First-principles data

HSE06 gives Rb4I3BrF4 (Amm2) a formation energy from the elements of -1.9 eV/atom.
HISS+SOC predicts that Ta3P5 (Cmcm) (+3% biaxial strain in the (010) plane) has an electronic DOS in a window of about ±0.4 eV centered on the Fermi energy of 0.359 states/eV per atom, a strain energy of 19.99 meV/atom and an average of the two in-plane principal stresses (tension taken as positive) of 5.436 GPa.
LDA predicts that ordered Sn0.5Si0.125Ge0.375 (R3m) has a formation energy from the elements of 0.1 eV/atom.
PBEsol gives ZnHg4SSeTe3 (Cm) an average volume per atom of 30 Å³/atom.
HISS gives TaW4 (I4/m) an average volume per atom of 16 Å³/atom.
r²SCAN predicts that RbKGaF5 (Pmmm) has an average electron effective mass of 0.58 mₑ.
LDA gives V9Ti2Re (Cmmm) (+3% equibiaxial strain in (010), other strain components zero) a theoretical energy band gap of 0.0 eV.
rev-vdW-DF2 predicts that rocksalt ZrC (Fm-3m) (-1% [111] uniaxial strain) has an electronic DOS in a window of about ±0.2 eV centered on the Fermi energy of 0.151 states/eV per atom, a Fermi velocity averaged over the Fermi surface of 5.509 10⁵ m/s, a strain energy of 1.557 meV/atom and an applied uniaxial stress (σ > 0 for tension) of -3.859 GPa.